crystal & space group & functional & result & lab value \\
\hline
ReRuAl & P4mm & r2SCAN meta-GGA & density 12.58 g/cm³; cohesive energy 6.21 eV/atom; states at Fermi level 0.534 per eV per atom & - \\
CuLaO₃ & Cmme, #67 & r2SCAN+U & density 5.95 g/cm³; energy above competing phases 45 meV/atom & - \\
copper monotelluride & Fm3̄m, #225 & r2SCAN+rVV10 & density 7.92 g/cm³; energy above competing phases 74 meV/atom; cohesive energy 3.31 eV/atom; states at Fermi level 0.48 per eV per atom & CuTe (Pmmn): cohesive energy 578 kJ/mol, or 3 eV per atom (heats of formation); CuTe (orthorhombic, Pmmn): density 7.09 g/cm³ (298 K) \\
LaO₂₄Sr₇Ta₆V₂ & R3, #146 & r2SCAN meta-GGA & density 7.49 g/cm³; energy above competing phases 33 meV/atom; states at Fermi level 0.07 per eV per atom & - \\
CdSb₂Zn & Pca2₁, #29 & r2SCAN+rVV10 & density 6.60 g/cm³; energy above competing phases 17 meV/atom; cohesive energy 2.19 eV/atom & - \\
NaSi3As3 & Cmc21 & r2SCAN+rVV10 & density 3.34 g/cm³; cohesive energy 3.79 eV/atom & - \\
MoN₈Sc₇ & P4/mmm, #123 & DFT (PBEsol) & density 5.02 g/cm³; energy above competing phases 0 meV/atom; states at Fermi level 0.13 per eV per atom & - \\
chromium niobate & Pbcn, #60 & r2SCAN+U & density 5.46 g/cm³; energy above competing phases -15 meV/atom & - \\
CuNb₃ & P4/nmm, #129 & r2SCAN meta-GGA & density 8.58 g/cm³; energy above competing phases 33 meV/atom; cohesive energy 5.77 eV/atom; states at Fermi level 0.83 per eV per atom & - \\
HfTi4N5 & I4/m & r2SCAN meta-GGA & density 7.32 g/cm³; energy above competing phases 24 meV/atom; cohesive energy 6.82 eV/atom; states at Fermi level 0.43 per eV per atom & - \\
zinc silicate & I4̄2m, #121 & r2SCAN meta-GGA & density 4.31 g/cm³; energy above competing phases 30 meV/atom; cohesive energy 4.94 eV/atom & Zn2SiO4 (willemite, R-3): density 3.9 g/cm³ \\
AlF₆Y & Fm3̄m, #225 & r2SCAN meta-GGA & density 3.04 g/cm³; energy above competing phases 43 meV/atom; cohesive energy 5.76 eV/atom & - \\
B₈ScTi₂Y & P6/mmm, #191 & r2SCAN meta-GGA & density 4.51 g/cm³; energy above competing phases 18 meV/atom; cohesive energy 6.49 eV/atom; states at Fermi level 0.23 per eV per atom & - \\
As₂GeTe₂ & R3̄m, #166 & r2SCAN+rVV10 & density 6.23 g/cm³; energy above competing phases 100 meV/atom; cohesive energy 2.96 eV/atom; states at Fermi level 0.57 per eV per atom & - \\
Pd3CuZn2 & P4/mmm & r2SCAN meta-GGA & density 10.42 g/cm³; energy above competing phases 9 meV/atom; cohesive energy 3.66 eV/atom; states at Fermi level 0.27 per eV per atom & - \\
beryllium diboride & R3̄m, #166 & r2SCAN meta-GGA & density 2.52 g/cm³; cohesive energy 5.33 eV/atom; states at Fermi level 0.001 per eV per atom & BeB2 (phase not stated): density 2.42 g/cm³ (theoretical density) \\